crystal & case & method & remark & quadrupole coupling C_Q of ¹¹⁵In [MHz] & field-gradient asymmetry η \\
\hline
amorphous InGaZnO4 of low density (4.75 g/cm³) & In atom (with a share of the trapped electrons; neighbours O at 2.16, 2.19 and 2.30 Å; nearest metal In at 2.90 Å; 3.25 Å from the defect) at an O vacancy holding one H (charge -1; as H on metal; the missing O was bonded to 2 In and 1 Ga; nearest metals Ga at 1.8 Å, In at 2.2 Å, Zn at 2.7 Å, Ga at 3.0 Å and In at 3.2 Å) & HSE06 on r2SCAN geometries & such values missed their lab check, which had only other elements; a learned potential made the glass; it may ionize in a larger cell; metals trap two of the electrons, and in HSE06 such forms are almost never as stable as charge +1 & -347 & 0.27 \\